Computed values

r²SCAN gives LiCdPO4 (Pnma) a minimum P–O interatomic distance of 1.52 Å, a minimum Li–O interatomic distance of 2.10 Å and a minimum Cd–O interatomic distance of 2.23 Å.